DFT results

[r2SCAN+rVV10] freestanding (100)-oriented antipolar Pbca ZrO2 thin film with a thickness of 12 cation layers, indexed on a 10.1 × 5.3 × 5.1 Å cell, bare (remark: not checked against measurements): specific surface energy (mean of both faces) = 2.1 J/m2, total energy relative to the bulk m-phase (P21/c) = 315.8 meV per cation, E(parent bulk) − E(monoclinic P21/c bulk) = 21.0 meV per cation, abs(E_vac(top face) − E_vac(bottom face)) = 0.01 eV
[PBEsol in Quantum ESPRESSO on r2SCAN+rVV10 geometries] isolated slab with 6 metal-atom layers built from bulk ferroelectric Pca21 Hf0.5Zr0.5O2 in the (010) orientation, polar axis c, Hf and Zr in alternate planes, at +1.5% biaxial strain, bare (remark: not checked against measurements; it may have no barrier to the lower form; only metastable): specific surface energy (mean of both faces, relative to the equally strained crystal) = 1.7 J/m2
[LDA on rescaled PBEsol geometries] NiAl (space group Pm-3m), (3 3 -1) surface, unreconstructed, vicinal to (110), lowest-energy edge termination in PBEsol at midway chemical potentials, whose least coordinated atom is Al with 7 neighbours, with 0.5 more Al atoms per period than the crystal and its terraces would have (remark: not checked against measurements): specific surface energy (chemical potentials midway between the pure elements' limits) = 2.0 J/m2
[LDA on r2SCAN+rVV10 geometries] freestanding (-111)-oriented monoclinic HfO2 (P21/c) thin film with a thickness of 5 cation layers, with 1 × (O replaced by 2 Cl) on each face per 44 Å² cell (remark: not checked against measurements): specific surface energy (mean of both faces, relative to the crystal and free HCl and H2O at 0 K) = 0.6 J/m2, total energy referenced to the monoclinic (P21/c) bulk crystal and isolated HCl and H2O at T = 0 K = 152.2 meV per cation, formation energy of the Cl-substituted slab from the clean slab and HCl with loss of H2O, per O replaced by 2 Cl (negative if favourable) = -2.275 eV, abs(E_vac(top face) − E_vac(bottom face)) = 0.00 eV
[LDA on r2SCAN+rVV10 geometries] a free-standing (0001) film of 6 cation layers cut from wurtzite (P63mc) GaN, 2×2 cell, with 3 × (Cl⁻ added on the positive face and H⁺ added on the negative face) per 35 Å² cell (remark: not checked against measurements): specific surface energy (mean of both faces, relative to the crystal and free HCl at 0 K) = -0.1 J/m2, excess energy over bulk wurtzite (space group P63mc) and isolated HCl at 0 K = -22.3 meV per cation, reaction energy relative to the bare film per pair of charges added to the surfaces, with uptake of HCl (negative if favorable) = -4.890 eV
[r2SCAN+rVV10] freestanding (110)-oriented cubic fluorite CeO2 (Fm-3m) film 8 cation layers thick, with 6 H2O taken up on each face per 42 Å² cell (remark: this method missed its lab check): specific surface energy (mean of both faces, relative to the crystal and free H2O at 0 K) = -0.8 J/m2, adsorption energy per H2O relative to the bare film (negative if favorable) = -0.975 eV
[one-shot HSE06 on r2SCAN+rVV10 orbitals and geometries] 6-cation-layer brookite TiO2(100) slab in vacuum, indexed on a 9.2 × 5.4 × 5.1 Å cell, with 1 × (3 O replaced by 2 N) on each face per 28 Å² cell (remark: not checked against measurements): specific surface energy (mean of both faces, relative to the crystal and free NH3 and H2O at 0 K) = 3.5 J/m2, oxygen-to-nitrogen exchange reaction energy of the bare film with NH3, evolving H2O, per 3 O replaced by 2 N (negative when favoured) = 4.450 eV, IP − IP_bare (each from the bulk valence band edge and averaged over both faces) = -1.31 eV
[RPBE//rev-vdW-DF2] VSi2 (space group P6222, No. 180), (10-10) surface, outer planes as cut: Si/Si2/V/Si2 at depths of 0.0/0.6/1.3/1.9 Å (remark: not checked against measurements): specific surface energy (at mid-range chemical potentials) = 2.1 J/m2
[r2SCAN+rVV10//rev-vdW-DF2] Rh2Si (space group Pnma, No. 62), (010) surface, axes: 5.5 × 3.9 × 7.4 Å (remark: not checked against measurements): specific surface energy = 2.5 J/m2
[LDA on r2SCAN+rVV10 geometries] a free-standing (0001) film of 6 cation layers cut from α (corundum, R-3c) Al2O3, indexed on a 4.8 × 4.8 × 13.0 Å cell, bare (remark: not checked against measurements): specific surface energy (mean of both faces) = 2.0 J/m2, energy relative to the bulk α (corundum, R-3c) phase = 411.8 meV per cation, abs(E_vac(top face) − E_vac(bottom face)) = 0.01 eV
[r2SCAN+rVV10//rev-vdW-DF2] TiSi2 (space group Fddd), (113) surface, outer planes as cut: Si/Si/Si/Si at depths of 0.0/0.6/0.8/1.4 Å, axes: 4.8 × 8.3 × 8.5 Å (remark: not checked against measurements): specific surface energy (at mid-range chemical potentials) = 2.1 J/m2
[rev-vdW-DF2] TaSi2 (space group P6422, No. 181), (10-12) surface, outer planes as cut: Si2/Si/TaSi/Ta at depths of 0.0/0.5/0.9/1.3 Å (remark: not checked against measurements): specific surface energy (at mid-range chemical potentials) = 2.1 J/m2, specific surface energy (Si-poor limit) = 2.1 J/m2, specific surface energy (Si-rich limit) = 2.0 J/m2
[LDA on r2SCAN+rVV10 geometries] free-standing (110) film of 3 cation layers cut from zinc blende (F-43m) ZnO, indexed on a 4.5 × 4.5 × 4.5 Å cell, bare (remark: not checked against measurements): specific surface energy (mean of both faces) = 1.2 J/m2, energy relative to bulk wurtzite (P63mc) = 771.6 meV per cation, energy of the crystal that it was cut from relative to the bulk wurtzite (P63mc) phase = 13.2 meV per cation, abs(E_vac(top face) − E_vac(bottom face)) = 0.00 eV
[r2SCAN+rVV10//rev-vdW-DF2] TiSi (space group Pnma, No. 62), (201) surface, outer planes as cut: Si/Si/TiSi/Ti at depths of 0.0/0.3/0.9/1.5 Å, axes: 6.5 × 3.6 × 5.0 Å (remark: not checked against measurements): specific surface energy (at mid-range chemical potentials) = 2.5 J/m2